Simulation summary

With RPBE on r²SCAN+rVV10 geometries, we obtain for a CoAl(001)/KNbO3(001)/CoAl(001) capacitor (P4mm film, Co-terminated electrodes) under short-circuit boundary conditions (abrupt interfaces, CsCl-type CoAl strained to match a single-domain, KO-terminated film of 17 cation planes) (remark: the same calculation in HSE06 missed its lab check; sensitive to spin; carriers spilled into the film in r2SCAN+rVV10, so barriers and fields reflect a pinned band edge, not the interface) an n-type Schottky barrier with polarisation pointing away from the interface of 0.54 eV, an n-type Schottky barrier with polarisation pointing towards the interface of -0.14 eV, a hole barrier height for polarization directed away from the interface of 1.10 eV and a hole barrier height for polarization directed toward the interface of 1.78 eV.
With PBEsol on r²SCAN+rVV10 geometries, we obtain for (001)-oriented polar orthorhombic Hf0.5Zr0.5O2 (space group Pca2_1) between short-circuited (110)-oriented tungsten electrodes (8 cation layers thick, ordered alloy, bcc W strained to match the film, abrupt interfaces, single domain, polarization relative to cubic fluorite, 1/2 extra F per outermost cation at the top interface, P pointing away from that interface) (remark: the same calculation in HSE06 missed its lab check) an n-type Schottky barrier with polarisation pointing away from the interface of 1.21 eV, an n-type Schottky barrier with polarisation pointing towards the interface of 1.62 eV, a hole barrier height for polarization directed away from the interface of 2.84 eV and a hole barrier height for polarization directed toward the interface of 2.43 eV.
With TASK on r²SCAN+rVV10 geometries, we obtain for a short-circuited SrRuO3/BaTiO3/SrRuO3 (001) capacitor with a tetragonal P4mm film and SrO-terminated electrodes (17 cation planes thick, ending in TiO2, cubic perovskite SrRuO3 strained to fit the film, abrupt single-domain model, with Zr in place of all the outermost cations at its top interface, polarized away from the top interface) (remark: the same calculation in HSE06 missed its lab check; a band edge is near the Fermi level in r2SCAN+rVV10, so carriers may spill into the film) an n-type Schottky barrier with polarisation pointing away from the interface of 1.10 eV, an n-type Schottky barrier with polarisation pointing towards the interface of 0.40 eV, a hole barrier height for polarization directed away from the interface of 1.51 eV and a hole barrier height for polarization directed toward the interface of 2.21 eV.
Calculations on a shorted PbTiO3-based FeCAP (P4mm phase, (001) orientation) with Pt(001) electrodes (17 cation planes thick, ending in TiO2, fcc Pt strained to fit the film, abrupt single-domain model) with RPBE on r²SCAN+rVV10 geometries (remark: the same calculation in HSE06 missed its lab check; a band edge may be pinned at the Fermi level) yield an n-type Schottky barrier with polarisation pointing away from the interface of 0.68 eV, an n-type Schottky barrier with polarisation pointing towards the interface of 0.20 eV, a hole barrier height for polarization directed away from the interface of 1.08 eV and a hole barrier height for polarization directed toward the interface of 1.56 eV.